Simulation summary

Crystal	Symmetry	System	Theory	Remark	Result
amorphous 3:1:1 indium-gallium-zinc oxide	-	O atom (bonded to 3 In and 1 Zn; 3.68 Å from the defect) at an O vacancy with one H 3.9 Å away (charge +1; as H on metal; the missing O was bonded to 1 In and 3 Zn; the metals nearest to the vacant site are Zn at 2.0 Å, Zn at 2.1 Å, Zn at 2.4 Å, In at 2.5 Å and In at 3.0 Å)	LAK on r2SCAN geometries	such values missed their lab check; a learned potential made the glass	quadrupole coupling C_Q of ¹⁷O 1.73 MHz
diamond cubic silicon	-	substitutional Te atom adjacent to a substitutional Al atom, spin magnetic moments of 0 and 1 μB in charge states +1 and 0, respectively	HISS	depends on the cell's size; this method missed its lab check	transition level above valence band (+1/0) 1.35 eV; transition level below conduction band (+1/0) 0.06 eV
clean Mo(110)	-	band of the rock of CH3 bonded to O (2 modes per cell) at the reacting site before the step OMe* → H2C=O* + H* (earlier: OMe is adsorbed alone), cell area 1.1 nm²	rev-vdW-DF2	such values missed their lab check in r2SCAN+rVV10	harmonic wavenumber (intensity-weighted mean) 1126 cm-1
alpha-alumina	-	Cu in an interstitial position adjacent to La on the Al site, charge 0, spin 1/2, about C1 symmetry, nucleus: Al with 6 O at 1.77 to 2.11 Å, 4.08 Å from the atom with the most spin	PBEsol on HSE06 geometries	this charge is never the stable one	quadrupole coupling eQVzz/h of ²⁷Al -14.8 MHz; net spin on the atom (in its Voronoi cell) 0.007 electrons
m-HfO2 (-111) slab in vacuum (P21/c, 6 cation layers)	-	2 Hf of the second cation layer replaced by Lu, with 1 O vacancy, per 44 Å² cell, no adsorbates	LDA on r2SCAN+rVV10 geometries	not checked against measurements; includes a move of the O vacancy to the surface	solution energy (taking up bixbyite Lu2O3 and giving off monoclinic HfO2) 0.142 eV per Lu; change on doping in the vacuum-level step (face near the dopants minus far face) -0.74 eV
non-crystalline Ga-Zn oxide of metal composition Ga:Zn = 1:2	-	O atom (neighbours Zn at 1.91 Å (which has 4 O), Zn at 1.96 Å (3 O), Zn at 2.00 Å (4 O), Zn at 2.14 Å (4 O); 2.91 Å from the defect) at an O vacancy (charge +2; the missing O was bonded to 3 Zn; nearest metals Zn at 1.8 Å, Zn at 1.9 Å, Ga at 3.0 Å, Ga at 3.1 Å and Ga at 3.2 Å)	LAK on r2SCAN geometries	such values missed their lab check; a learned potential made the glass; includes a lasting rearrangement of the glass	quadrupole coupling C_Q of ¹⁷O -3.23 MHz; field-gradient asymmetry η 0.76
non-crystalline Ga-Zn oxide of metal composition Ga:Zn = 1:5	-	O atom (neighbours Zn at 1.95 Å (which has 3 O), Zn at 1.97 Å (4 O), Zn at 2.05 Å (4 O), Zn at 2.10 Å (4 O); 2.95 Å from the defect) at an O vacancy holding one H (charge +1; as H on metal; the missing O was bonded to 2 Ga and 1 Zn; nearest metals Ga at 1.9 Å, Ga at 2.0 Å, Zn at 2.6 Å, Zn at 3.0 Å and Zn at 3.4 Å)	LAK on r2SCAN geometries	such values missed their lab check; a learned potential made the glass	quadrupole coupling C_Q of ¹⁷O -2.84 MHz; field-gradient asymmetry η 0.86
ordered Hf0.5Zr0.5O2	Pc, No. 7	Zr monovacancy adjacent to W on the Hf site, polar orthorhombic phase, Hf and Zr in alternate (001) planes, charge -3, spin 1/2, about C1 symmetry, nucleus: Hf with 7 O at 1.98 to 2.36 Å, 3.74 Å from the atom with the most spin	HSE06	hardly checked against measurements for such a metal; the isotropic part lacks core polarization	principal ¹⁷⁷Hf hyperfine value (smallest in size) 3.01 MHz; principal ¹⁷⁷Hf hyperfine value (middle in size) 3.11 MHz; principal ¹⁷⁷Hf hyperfine value (largest in size) 4.44 MHz
1 ML H(fcc)/Ru(0001)	-	N atom (in C16H40N4Ta, which has no bond to the surface; bonded to 2 C and Ta; one of 2 alike) of reacted Ta(NtBu)(NEt2)3 (turned into C16H40N4Ta (with H from the slab, with no bond to the surface)), at a coverage of 0.63/nm²	r2SCAN on r2SCAN+rVV10 geometries	other products may be lower; the hole is probably overscreened in this small cell; a charge-transfer final state, so the main line may lie higher	Bader charge of N (with the core hole, counting its charge) -1.19 e; adsorbate's gain of Bader electrons with the core hole (which overstates the charge transfer) 0.43
a-SiO2 with 4.1 F atoms/nm²	-	etch step (*O)2SiF2 + COF2(g) → (*O)SiF3 + *OCOF (COF2 breaking the Si-O back bond; once the site has reacted with 1 HF), central Si with r(Si–F) = 1.56, 1.57 Å and r(Si–O) = 1.60, 1.60 Å before reaction, scissile bond 1.60 Å, A_cell = 1.45 nm²	r2SCAN+rVV10	one patch of a glass that a learned potential made; one site of one small amorphous model; the surface is metastable, as it has a lower form	length of the new Si-F bond in the product 1.56 Å; length of the new O-C bond in the product 1.34 Å
ordered Ga0.25Al0.75P	P-43m, No. 215	Mn on the Al site, ordered alloy, elemental reference states for all atomic chemical potentials	rev-vdW-DF2 with HSE06 band edges	not checked against measurements	formation energy with Fermi level in mid gap 1.83 eV; most stable charge with Fermi level in mid gap -1 e
encounter complex in the gas-phase protolytic reaction of Nb(CH3O)3F2 with CH3OH yielding Nb(CH3O)4F and HF	-	singlet state	r2SCAN-D4//ωB97X-D3(BJ)	not checked against measurements	enthalpy at 298 K relative to the separated reactants -68.9 kJ/mol